Computed values

Compound	System	Functional	Remark	Binding energy of occupied level 16 (counted from the highest, with levels of like energy grouped) [eV]	Binding energy of occupied level 17 (counted from the highest, with levels of like energy grouped) [eV]	Binding energy of occupied level 18 (counted from the highest, with levels of like energy grouped) [eV]	Binding energy of occupied level 19 (counted from the highest, with levels of like energy grouped) [eV]	Binding energy of occupied level 20 (counted from the highest, with levels of like energy grouped) [eV]	Binding energy of occupied level 21 (counted from the highest, with levels of like energy grouped) [eV]
gaseous PhCOOH	name: benzoic acid	G0W0@ωB97X-D3(BJ)//ωB97X-D3(BJ)	not checked against measurements	20.1	21.6	24.2	26.9	31.5	34.2